compound	system	functional	remark	E_bind (>0 if bound) with respect to 2 separate F_i at 4.2 Å inside a-Al2O3, EF at the a-InGaZnO4 valence-band maximum [eV]	E_bind (>0 if bound) with respect to 2 separate F_i at 4.2 Å inside a-Al2O3, EF at the a-InGaZnO4 mid-gap [eV]	Eb (positive = bound) vs. 2 isolated interstitial F atoms 4.2 Å into a-Al2O3, EF at the CBM of a-InGaZnO4 [eV]
oxygen vacancy with 2 incorporated fluorine atoms near the interface of amorphous Al2O3 on amorphous InGaZnO4	at a depth of 2.0 Å in amorphous Al2O3 from interface 2	r²SCAN	one site in one model; a lower structure may be missing; not checked against measurements	1.60	1.60	1.60